PtAu (space group P4/mmm) / MACE-MPA-0 (machine-learned potential) (remark: doubtful: the cell and its end members may not have kept one structure) / ΔH_mix from the Fm-3m end members Pt and Au 78.60 meV per atom